{"compound": "β-MoB", "space_group": "Cmcm", "system": "(100) surface, 4.7 Å film", "method": "PBEsol", "work function [eV]": 4.4}
{"compound": "nickel diselenide", "system": "neutral antisite Se on the Ni sublattice in a sheet, 36-atom simulation cell, Se-rich chemical potentials", "method": "r2SCAN+SOC", "remark": "doubtful: it includes the strain energy of another functional's geometry", "formation enthalpy [eV]": 1.0}
{"compound": "monoclinic GaInMg₅Ca", "space_group": "C2/c, #15", "method": "r2SCAN", "density of states within about 0.4 eV of the Fermi energy [states/eV per atom]": 0.314}
{"compound": "ilmenite-type calcium metastannate", "system": "Cd dopant on a Sn site, 1-in-6 replacement", "method": "r2SCAN", "total spin moment ms of the cell [μ_B]": 2, "maximum atom-resolved spin moment [μ_B]": 0.285}
{"compound": "cubic CaBa₇", "space_group": "Fm3̄m, #225", "system": "neutral Ba vacancy (next to 10 Ba and 2 Ca), 32-atom simulation cell, Ba-rich chemical potentials", "method": "r2SCAN", "formation enthalpy [eV]": 1.0}
{"compound": "tetragonal PdSc₂Mg₂", "space_group": "I4/mmm, #139", "system": "neutral antisite Sc on the Pd sublattice, 25-atom host supercell", "method": "r2SCAN", "density of states within about 0.4 eV of the Fermi energy [states/eV per atom]": 0.799}
{"compound": "AgMgRbTe₂", "system": "(100)-oriented film, ~9 Å thick, outermost Te replaced by S", "method": "PBEsol+D3", "valence band maximum below the vacuum level [eV]": 4.0}
{"compound": "rhombohedral Cu₂YMg₄", "space_group": "R3̄m, #166", "method": "r2SCAN", "density of states within about 0.4 eV of the Fermi energy [states/eV per atom]": 0.352}
{"compound": "tetragonal Mn(dca)2", "space_group": "P4₂/mnm, #136", "system": "O dopant on a N site (next to 1 C), 1-in-24 replacement", "method": "r2SCAN", "remark": "not the ground state; doubtful: the cell isn't fully relaxed", "total spin moment ms of the cell [μ_B]": 21, "maximum atom-resolved spin moment [μ_B]": 4.365}
{"compound": "trigonal Pb₆SSe₂Te₃", "space_group": "P3m1, #156", "system": "Sb dopant on a Pb site (site 1 of 6), 1-in-18 replacement", "method": "r2SCAN", "lattice parameter a [angstrom]": 4.475, "lattice parameter c [angstrom]": 22.00, "average bond length at the dopant site (6 nearest neighbors) [angstrom]": 2.941, "per-atom volume change ΔV/V0 [%]": 0.628}
{"compound": "cubic Ga₃CoSc", "space_group": "Pm3̄m, #221", "system": "neutral Co vacancy, 30-site supercell, all Δμ = 0 relative to the elemental phases", "method": "PBEsol", "formation enthalpy [eV]": 1.7}
{"compound": "monoclinic LaAcS₄", "space_group": "Cm, #8", "system": "(010) facet, 10.3 Å thin film", "method": "HSE06", "calculated smallest direct gap [eV]": 3.026}
{"compound": "AlTi₂N MAX phase", "method": "OFR2", "density of states within about 0.4 eV of the Fermi energy [states/eV per atom]": 0.441}
{"compound": "Sc4RuAg3", "space_group": "P4/mmm", "method": "r2SCAN", "density of states within about 0.4 eV of the Fermi energy [states/eV per atom]": 0.714}
{"compound": "Rh3S8", "space_group": "R-3", "system": "P substituting for S (4-fold site), 1 in 24", "method": "r2SCAN", "substitution energy [eV]": -1.1}
{"compound": "Sc2FeRh5B2", "space_group": "P4/mbm", "system": "Co substituting for Rh (14-fold site), 1 in 20", "method": "MACE-MPA-0 (machine-learned potential)", "substitution energy [eV]": 0.8}
{"compound": "rhombohedral HgAsP", "space_group": "R3m, #160", "system": "(112̄0) facet, 20.3 Å thin film", "method": "HISS", "remark": "doubtful: the cells may differ in a second way, such as a distortion that only some of them made, so their differences needn't come from the stated change", "calculated band-gap energy [eV]": 0.0}
{"compound": "tetragonal PtYCa₂Sr", "space_group": "P4/mmm, #123", "system": "neutral Y interstitial, 30-atom host supercell", "method": "HISS", "remark": "doubtful: the cell, or its vacuum, may be too small for this result", "density of states within about 0.4 eV of the Fermi energy [states/eV per atom]": 0.794}
{"compound": "tetragonal Cu₄PtRh", "space_group": "P4/mmm, #123", "system": "(110) facet, 3.8 Å thin film", "method": "r2SCAN", "calculated band-gap energy [eV]": 0.0}
{"compound": "wolframite-type scandium orthotantalate", "system": "Hf dopant on a Ta site, 1-in-4 replacement", "method": "r2SCAN", "total spin moment ms of the cell [μ_B]": 0.999, "maximum atom-resolved spin moment [μ_B]": 0.159}
{"compound": "hexagonal NiTi₃", "space_group": "P6₃/mmc, #194", "method": "r2SCAN", "remark": "doubtful: it includes the strain energy of another functional's geometry", "mixing enthalpy (reference states: Ti and Ni, both in space group P63/mmc) [meV atom⁻¹]": -78.03}
{"compound": "MgAg6Al", "space_group": "P-6m2", "system": "neutral Ag vacancy (site 1 of 2), 24-atom cell, from the pure elements", "method": "HSE06", "remark": "doubtful: it includes the strain energy of another functional's geometry", "formation enthalpy [eV]": 0.7}
{"compound": "monoclinic PdLa₂Ge₂", "space_group": "C2/m, #12", "method": "EV93", "density of states within about 0.4 eV of the Fermi energy [states/eV per atom]": 0.608}
{"compound": "tetragonal NiCaPN", "space_group": "P4/nmm, #129", "system": "(100) facet, 9.0 Å thin film", "method": "LDA", "density of states within about 0.2 eV of the Fermi energy [states/eV per atom]": 0.440}